Al4AuCuSc6 (space group #139) was studied in r²SCAN+SOC (remark: doubtful: the cell and its end members may not have kept one structure), where its energy of mixing from Sc3CuAl2 and Sc3AuAl2 in the P4/mmm structure equals 0.094 meV/atom.